DFT (LDA) predicts that a Ca_Mo center in wolframite-type MoNiO4 [P2/c, No. 13] (25% Ca doping) (remark: not the ground state) has a net spin moment of the cell of 4.034 μB and a largest spin moment on one atom of 0.792 μB. MACE-MPA-0 (machine-learned potential) gives monoclinic Sn2Ca2TeSeO12 [C2, No. 5] a shear modulus (Hill average) of 47.33 GPa, a Young's modulus (Hill average) of 122.2 GPa, a highest zone-centre vibration of the computed cell of 656.1 cm⁻¹, an energy of mixing from CaSnTeO6 and CaSnSeO6 in the P312 structure of 1.101 meV/atom, a Poisson's ratio (Hill average) of 0.291 and a longitudinal speed of sound in a polycrystal of 5.752 km/s. PET-OMAD-S (machine-learned potential) gives an orthorhombic CuPd2Pt(010) slab [Cmcm, No. 63] (7.7 Å thin film) a surface energy of 1.81 J/m2. vdW-DF-cx predicts that the (100) surface of LaRuFeSi2 [I-4m2] (4.1 Å film) has a density of states within about 0.2 eV of the Fermi level of 0.708 states/eV per atom, a spin polarisation near the Fermi level of -21.26 % and a largest spin moment on one atom of 1.439 μB. DFT (LDA) predicts that a monoclinic Ni2CoTiSi2(001) slab [P2_1/m, No. 11] (13.9 Å thin film) has a work function of 4.73 eV. DFT (r2SCAN) gives hexagonal GaAl3BaO7 [P6_3, No. 173] a volume of 11.9 Å³/atom. HSE06+D3 gives a two-dimensional crystal of 4H-CdBr2 (4-layer stack) an electron affinity of 3.89 eV. hybrid DFT (HSE06) predicts that a neutral V_Sc center (11-fold site) in orthorhombic Ga2Sc5Si [Fmmm, No. 69] (supercell of 32 atoms) has a density of states within about 0.4 eV of the Fermi level of 0.579 states/eV per atom. AM05 gives hexagonal Al3NP2 [P6_3mc, No. 186] a theoretical gap between filled and empty levels of 0.154 eV. DFT (r2SCAN) predicts that tetragonal Ga3ZnLa [I4mm, No. 107] has a density of states within about 0.4 eV of the Fermi level of 0.243 states/eV per atom. hybrid DFT (HSE06) predicts that an orthorhombic Sn3Pd2RhY2La(010) slab [Amm2, No. 38] (12.9 Å thin film) (remark: doubtful: it includes the strain energy of another functional's geometry) has a surface energy of 1.25 J/m2. DFT (LDA) predicts that tetragonal Li2SeO4 [P4_122, No. 91] has a theoretical band gap of 2.14 eV.